First-principles data

## C11b TaNi2, neutral Ta vacancy, Ta-rich
r²SCAN results
formation energy before relaxation: 4.40 eV

## monoclinic Zr2V2C3 (space group C2/m), neutral Zr vacancy, Zr-rich
r²SCAN results
formation energy before relaxation: 6.91 eV

## alpha-titanium aluminum carbide 312, neutral Ti vacancy, Wyckoff position 4f (1/3, 2/3, 0.13), Ti-rich conditions
r²SCAN results
formation energy before relaxation: 6.00 eV

## monoclinic Ca2Cu2Ag (space group C2/c), neutral Ca vacancy, Ca-rich
r²SCAN results
formation energy before relaxation: 2.23 eV

## 19H-silicon carbide, neutral Si vacancy, under silicon-rich conditions, on the 1c site at fractional coordinates 2/3, 1/3, 0.95
r²SCAN results
formation energy before relaxation: 8.37 eV
Δμ_tot: 0.0 Bohr magnetons

## tetragonal SrRu2Ge2 (space group I4/mmm), neutral Ge vacancy, Ge-rich
r²SCAN results
formation energy before relaxation: 4.69 eV

## petedunnite (CaZnSi2O6), neutral Zn vacancy, Zn-rich
r²SCAN results
formation energy before relaxation: 8.14 eV

## monoclinic ScGaO3 (space group C2/c), neutral Ga vacancy, Ga-rich
r²SCAN results
formation energy before relaxation: 10.78 eV

## trigonal InGeS3 (space group P-31m), neutral In vacancy, In-rich
r2SCAN+rVV10 results
formation energy before relaxation: 5.61 eV

## Sr2ZnGe2O7 (space group P-421m), neutral Ge vacancy, Ge-rich
r²SCAN results
formation energy before relaxation: 11.60 eV

## Ru2Si (space group Pnma), neutral Si vacancy, Si-rich
r²SCAN results
formation energy before relaxation: 4.15 eV

## triclinic CaSn2O5 (space group P-1), neutral Sn vacancy, under Sn-rich conditions, 2i site with fractional coordinates 0.37, 0.74, 0.76
r²SCAN results
formation energy before relaxation: 11.87 eV
Δμ_tot: 2 Bohr magnetons

## cubic CeRh3 (space group Pm-3m), neutral Ce vacancy, Ce-rich
r²SCAN results
formation energy before relaxation: 5.75 eV

## BaSr2MgSi2O8 (space group P-3m1), neutral Si vacancy, Si-rich
r²SCAN results
formation energy before relaxation: 15.66 eV
Δμ_tot: 2 Bohr magnetons

## rhombohedral Mg3IrO6 (space group R-3), neutral Ir vacancy, lattice site 3a (0 0 0), μ_Ir at the Ir-rich limit
r²SCAN results
formation energy before relaxation: 11.58 eV

## tetragonal Li2RhF6 (lithium hexafluororhodate(IV)) (space group P42/mnm), neutral Rh vacancy, Rh-rich
r²SCAN results
formation energy before relaxation: 12.57 eV